Calculated properties

When tetragonal In$_{5}$N$_{2}$As$_{3}$ (I-4m2, no. 119) is calculated with DFT-HSE06, the calculated bandgap is 0.00 eV. When cubic ZnAgRhH$_{6}$ (F-43m, no. 216) is calculated with PET-OMAD-S (machine-learned potential), the volume per atom is 7.8 Å^3/atom. We ran HSEsol on tetragonal Cs$_{2}$HgTe$_{2}$ (I4/mmm, no. 139) and found that its calculated E$_{g}$^dir is 2.393 eV and its median optical transition energy is 5.385 eV. When monoclinic VPb$_{2}$Br$_{6}$ (C2/m, no. 12) (keeping the VPb$_{2}$I$_{6}$ lattice) is calculated with rVV10, the net magnetic moment μ is 0.33 μB/atom. When orthorhombic Nb$_{3}$Al$_{5}$ (Cmmm, no. 65) is calculated with DFT-PBEsol, the bulk modulus B$_{0}$ is 142 GPa. We ran HSE12s on tetragonal Pd$_{3}$CuSn$_{2}$ (P4/mmm, no. 123) and found that its minimum optical phonon frequency ω$_{min}$ at the Γ point (imaginary modes negative) is 47.53 cm⁻¹. When tetragonal SrMg$_{2}$PtPb (I4mm, no. 107) is calculated with BEEF-vdW (remark: doubtful: it includes the strain energy of another functional's geometry), the ΔH$_{f}$ is -0.50 eV atom⁻¹. When LT-TiPtGe (+3% (110) biaxial strain) is calculated with mBEEF, the strain energy per atom is 27.55 meV/atom and the average in-plane normal stress (+ tensile, − compressive) is 8.076 GPa. We ran PET-OMat-S (machine-learned potential) on Y2RuNiZn (Imm2) and found that its minimum optical phonon frequency ω$_{min}$ at the Γ point (imaginary modes negative) is 92.49 cm⁻¹. We ran DFT-PBEsol on monoclinic Zr$_{4}$CO (P2/m, no. 10) (remark: without LO-TO splitting) and found that its ω$_{max}$(Γ) is 588 cm⁻¹. When tetragonal Al$_{3}$BN$_{2}$P$_{2}$ (P-4m2, no. 115) is calculated with DFT-r2SCAN (remark: without LO-TO splitting), the ω$_{max}$(Γ) is 731 cm⁻¹. We ran DFT-PBEsol on Mg7S3Te4 (Imm2) (remark: without LO-TO splitting) and found that its ω$_{max}$(Γ) is 355 cm⁻¹. When orthorhombic SeO$_{2}$ (Fdd2, no. 43) is calculated with DFT-r2SCAN (remark: doubtful: two programs disagree under PBEsol), the minimum optical phonon frequency ω$_{min}$ at the Γ point (imaginary modes negative) is -129.1 cm⁻¹. We ran DFT-PBEsol on FrK3I4 (Cmmm) and found that its shear sound speed (polycrystalline) is 1.201 km s⁻¹ and its Debye temperature from elastic wave velocities is 110.5 K. When AgBC4N4 (P-43m) (+0.75% uniaxial strain along [111]) is calculated with DFT-HSE06, the calculated bandgap is 5.98 eV. When IrPtCuAl (Pmmm) is calculated with DFT-HSE06, the volume per atom is 13.4 Å^3/atom. When tetragonal W$_{4}$AlC (I422, no. 97) is calculated with DFT-PBEsol, the calculated bandgap is 0.00 eV. When rhombohedral Sr$_{2}$CuZn (R3m, no. 160) is calculated with r2SCAN+SOC, the volume per atom is 32.8 Å^3/atom. We ran DFT (LDA) on SrCa2P2 (P-3m1) and found that its volume per atom is 26.9 Å^3/atom. When Mg2AgAlSe4 (I-42m) is calculated with PET-OMAD-S (machine-learned potential) (remark: without LO-TO splitting), the ω$_{max}$(Γ) is 344 cm⁻¹. We ran DFT-PBEsol on trigonal Na$_{2}$NiO$_{2}$ (P-3m1, no. 164) and found that its minimum optical phonon frequency ω$_{min}$ at the Γ point (imaginary modes negative) is 118.4 cm⁻¹. When trigonal Nb$_{3}$Co$_{2}$Cu (P-3m1, no. 164) (+2% [11-20] uniaxial strain) is calculated with HISS, the volume per atom is 14.1 Å^3/atom. As measured, unstrained CdAl2S4 (tetragonal, I-4) has a band gap of 4.2 eV (approximate). When CdAl2S4 (I-4) (on the lattice of CdAl2Se4) is calculated with DFT-PBEsol, the calculated bandgap is 2.21 eV. We ran DFT (LDA) on rhombohedral KNa$_{2}$Au$_{3}$SbAs (R3m, no. 160) and found that its volume per atom is 23.3 Å^3/atom.